DFT results

Task: estimate the DFT-LDA result for ordered LaRuSn0.25Ge0.25Si0.5 in I4mm, No. 107.
Answer: DOS within ~0.4 eV of EF 0.721 states/eV per atom

Task: estimate the r2SCAN meta-GGA result for Ta substituting for Gd in Gd2BiO2 in I4/mmm (25% Ta).
Answer: DOS within ~0.4 eV of EF 0.285 states/eV per atom, spin polarization near the Fermi level 25.98 %, total magnetic moment per cell 21.37 μ_B and largest local magnetic moment (spin contribution) 6.765 μ_B

Q: What does HSE12s give for a neutral V_Cu center in GdAgCu4 in F-43m, No. 216 (cell size N_atoms = 24)?
A: The DOS within ~0.4 eV of EF is 0.351 states/eV per atom, the spin polarization near the Fermi level is -13.44 %, the total magnetic moment per cell is 30.04 μ_B and the largest local magnetic moment (spin contribution) is 7.189 μ_B.

Task: estimate the SCAN result for Ni2Ge in P63/mmc.
Answer: DOS within ~0.4 eV of EF 0.551 states/eV per atom